Calculations on Ba3P3O10Cl (space group Pca21) with r²SCANh yield a calculated band gap of 6.89 eV. With r²SCAN0, we obtain for filled skutterudite Fe$_4$CeP$_{12}$ (space group No. 204) (using the r²SCAN-relaxed structure) a calculated band gap of 1.87 eV. As measured, it has a band gap of 0.1 eV (filled skutterudite, NMR).